Simulation summary

When the initial uptake of bis(cyclopentadienyl)ruthenium with no inhibitor on wurtzite CoO(0001) with 5.7 bridging OH per nm² (a model of cobalt's native oxide) versus amorphous SiO2 with 4.1 OH per nm² (P_prec = 10 Pa) is calculated with transition-state theory on r2SCAN+rVV10 (no better than guessing on published processes) (remark: this method missed its lab check on sticking probabilities; first steps on ideal surfaces, not a film's selectivity; one patch of a glass that a learned potential made; the slab has a lower form; this approach missed its lab check on selectivity; uptake on oxidised Co is rough), the lg of the uptake rate on surface-oxidised Co relative to that on SiO2, at 150 °C is 11.3, the lg of the uptake rate on surface-oxidised Co relative to that on SiO2, at 250 °C is 9.0 and the lg of the uptake rate on surface-oxidised Co relative to that on SiO2, at 350 °C is 7.4.